compound; system; method; remark; cumulative average reaction energy up to this coverage, starting from zero [eV]
Ge(111) with a full top-site H termination (one H per top Ge atom) after adsorbing 6.4 H per nm²; reaction H(g) → H(surface), 1.25 nm² cell; HSE06//r2SCAN+rVV10; "r2SCAN+rVV10 missed its lab check on metals; a rebuilt layer, which a real surface needn't reach"; -2.07